{"compound": "Si3As4", "space_group": "P-43m, No. 215", "method": "PBE0", "calculated largest eigenvalue gap in the neighborhood of the Fermi level [eV]": 1.628, "calculated electronic gap between occupied and empty levels [eV]": 1.628}